{"formula": "Sn₄PbSi₃", "sg": "R3m, #160", "xc": "PET-OMat-S (machine-learned potential)", "remark": "without LO-TO splitting", "highest zone-center phonon [cm-1]": 420}
{"formula": "Be₄CdTe₅", "sg": "I-4m2, #119", "xc": "DFT (PBEsol)", "electron effective mass [m_e]": 0.37}